diffusion of the Sc vacancy along the Σ5 (210)[001] symmetric tilt grain boundary in L12 Al3Sc by DFT (PBEsol) (remark: not checked against measurements) => E_seg relative to the same defect in bulk Al3Sc (negative = bound) -0.28 eV
alpha-GaN, B_Ga–H_i, charge +1, Cs symmetry, atom: the defect's B, with 3 N and 1 H as neighbours by r2SCAN meta-GGA => largest wavenumber from the one-atom partial Hessian (rest of the lattice frozen) 801 cm-1, second-highest vibrational wavenumber from the single-atom partial Hessian (all other atoms frozen) 795 cm-1, single-atom vibrational frequency in the softest direction with all other atoms frozen 671 cm-1